Within r2SCAN+rVV10, the (101) surface of Mg5Ni [P4/mmm] (9.0 Å film) is found to have a surface formation energy of 1.02 J/m².
Within DFT-PBEsol, a substitutional Br impurity at the O site (Br_O) (4-fold site) in T′-phase lanthanum cuprate (25% Br doping) (remark: doubtful) is found to have a c-axis length of 14.81 Å.